DFT results

AgCu₇O₄ (space group C2/m) by PET-OMat-S (machine-learned potential) => V/N 14 Å³ per atom